{"compound": "non-crystalline InGaZnO₄ formed by cooling at 3 kelvin per picosecond", "system": "O atom (bonded to 2 In and 2 Ga; 2.11 Å from the defect) at an O vacancy holding two H (charge 0; as two H on metals; the missing O was bonded to 3 Ga; nearest metals Ga at 1.6 Å, Ga at 2.1 Å, Ga at 2.8 Å, Ga at 2.9 Å and Zn at 3.3 Å)", "method": "LAK on r²SCAN geometries", "remark": "such values missed their lab check; a learned potential made the glass; includes a lasting rearrangement of the glass", "nuclear quadrupole coupling constant C_Q of ¹⁷O [MHz]": -2.14}